DFT results

DFT (PBEsol) predicts that orthorhombic AlIn₄As₂Sb₃ (Imm2, no. 44) has a Debye temperature from elastic wave velocities of 221.9 K.